First-principles data

We ran r²SCAN-D4//ωB97X-D3(BJ) on the gas-phase dissociation AlMe2(nBu) → AlMe2 + nBu (remark: not checked against measurements) and found that its bond strength (BDE, 0 K) is 3.05 eV.

When the band of the antisymmetric Hf-Cl stretch of Cl bonded to Hf (the higher in wavenumber of 2 such; one mode per cell) at the reacting site after the step Hf-O-H* + HfCl4 → Hf-O-HfCl3* + HCl (earlier: HfCl4 binds at O-H and loses Cl as HCl, then H2O replaces the grafted group's Cl with OH, releasing HCl (three times)) on α-cristobalite SiO₂(101) with a single-silanol density of 4.9 nm⁻² (1.6 nm² cell) is calculated with r²SCAN+rVV10 (remark: such values missed their lab check in r2SCAN+rVV10; the product may have lower forms; less sure, as it couples to atoms that were held), the ν̃_harm is 386 cm-1.